Formula, Symmetry, Case, Theory, Walk-off angle along the optimal phase-matching direction at 1550 nm [°], Birefringence at a wavelength of 1550 nm, Shortest phase-matched second-harmonic wavelength [nm]
monoclinic N2 O1 S3, No. 9, wavelength: 1550, "crystal optics for second-harmonic generation (r2SCAN+rVV10's bands, shifted to HSE06's gap)", 6.0, 0.192, 432
ScInS3, Cmc21, wavelength: 1550, "crystal optics for second-harmonic generation (r2SCAN+rVV10's bands, shifted to HSE06's gap)", 5.7, 0.359, 482